Simulation summary

* reaction Al(CH3)2Cl* → Al(CH3)Cl* + CH3* on Al/Rh-terminated RhAl(110) precovered with 5.9 Cl per nm², supercell area of 1.01 nm²: harmonic transition-state theory on optB88-vdW//rev-vdW-DF2 (remark: the same calculation in rev-vdW-DF2 missed its lab check on clean surfaces' barriers; the layer rearranges into a higher form than its reference, and a lower one may exist; an adsorbed state may be short-lived; the barrier may be too high, as the path starts above the reactants' lowest state; may be too fast, as any rise to the separated fragments isn't counted) log10 of the forward rate constant in s⁻¹ (200 °C) 10.1, log10 of the forward rate constant in s⁻¹ (300 °C) 10.7, log10 of the forward rate constant in s⁻¹ (400 °C) 11.2